Compound & Symmetry & Case & Method & Remark & Result \\
\hline
amorphous HfO2 with 6.7 OH per nm² & - & reaction Hf(NEtMe)4 → HfC12H32N4(H)* (in which the surface's O-H bond parts, with what it took from the surface in brackets; Hf(NEtMe)4 = tetrakis(ethylmethylamido)hafnium) at a full inhibitor layer of acetylacetone (enol) (bound by Hacac + OH* → C5H7O2* + H2O; 3.3 per nm²), less one molecule per cell,, 1.19 nm² cell, gas at 10 Pa & transition-state theory on rev-vdW-DF2//r2SCAN+rVV10 & not checked against measurements; a product has no bond to the surface, and might desorb; crowded by its periodic images; one patch of a glass that a learned potential made; the product can fall back, so it assumes a further step that takes 1 s; with estimated vibrations & log10 of the net rate per site in s⁻¹, ignoring competing reactions (150 °C) -24.0; log10 of the net rate per site in s⁻¹, ignoring competing reactions (250 °C) -23.3; log10 of the net rate per site in s⁻¹, ignoring competing reactions (350 °C) -22.8 \\
Si–O bond cleavage in Si(OH)3-OB(OH)2 (a borosilicate glass cluster model) by HF in aqueous solution & - & associative attack at 1 molar etchant, with 3 more water molecules included explicitly & DLPNO-CCSD(T)/CBS//B3LYP-D4 plus ωB97M-V/SMD solvation & this method missed its lab check & Gibbs energy of the reactant complex relative to the separated reactants (25 °C) 15.8 kJ/mol; Gibbs energy of the first transition state relative to the separated reactants (Si-F forms, 25 °C) 74.4 kJ/mol; Gibbs energy of the first intermediate relative to the separated reactants (adduct, 25 °C) 35.8 kJ/mol; Gibbs energy of the second intermediate relative to the separated reactants (adduct, 25 °C) 33.5 kJ/mol; Gibbs energy of the product complex relative to the separated reactants (25 °C) -5.0 kJ/mol \\
atomic H adsorbed on Si-terminated C54-TiSi2(111) & - & - & rev-vdW-DF2 & - & shortest bond from adsorbate H to surface Si 1.64 Å; shortest bond from adsorbate H to surface Ti 1.93 Å \\
alpha-quartz SiO2 & P3221 & Mg on Si's site, in its lowest form at each charge & DD-r2SCAN & not checked against measurements & relaxation volume (charge -1, Fermi level at the valence band top) 16.8 Å³; relaxation volume (charge -1, Fermi level at the conduction band bottom) -3.8 Å³ \\